## Ru(0001)-(2×2) with 0.25 ML of O in hcp sites, surface Ru atom (bonded to 9 Ru, and to Si of the adsorbate; 1.2 Å below the adsorbate-free surface's top heavy atom) beside intact adsorbed SiH2, at a coverage of 0.99/nm²
PBEsol ΔSCF on r²SCAN+rVV10 geometries results
remark: its lab check passed, but had no case like this; a bond of the surface opens
Ru 3d5/2 core-level binding energy (CLBE, Fermi-level reference, aligned to one measured peak): 279.66 eV
Ru 3d5/2 chemical shift referenced to the substrate's own Ru 3d5/2 line: -0.34 eV